When WMoS2Se2 (P3m1) is calculated with DFT-LDA (remark: doubtful: it includes the strain energy of another functional's geometry), the formation energy is -0.9 eV/atom. We ran r²SCAN on In3Al4NAs6 (R3m) and found that its formation energy is -0.3 eV/atom. We ran GGA-PBEsol on MgCoO2 (R-3m, No. 166) and found that its formation energy is -1.7 eV/atom. We ran PBE+U on Na2NiAlF7 (Imma, No. 74) and found that its formation energy is -3.2 eV/atom. We ran DFT-LDA on NbTe4 (P4/mcc, No. 124) and found that its formation energy is -0.3 eV/atom. We ran MACE-MPA-0 (machine-learned potential) on HgInSnO4 (Pmc21, No. 26) and found that its formation energy is -1.2 eV/atom. When CsBiO2 (P4mm, No. 99) is calculated with DFT-LDA, the formation energy is -1.4 eV/atom. We ran GGA-PBEsol on Fe2OSe (R-3m, No. 166) and found that its formation energy is -0.3 eV/atom.